Computed values

bare MgO(100) surface, surface Mg atom (bonded to 5 O, and to O of the adsorbate; level with the adsorbate-free surface's top heavy atom; one of 3 alike) beside intact adsorbed Mo(CO)6, coverage 0.71 per nm² by HSE06 ΔSCF on r2SCAN+rVV10 geometries (remark: its lab check passed, but had no case like this; its calibration, in a metal, may not carry over; a bond of the surface opens) → Mg 2p3/2 core-level binding energy (CLBE, from the surface's pre-adsorption vacuum level, aligned to one measured peak) 53.85 eV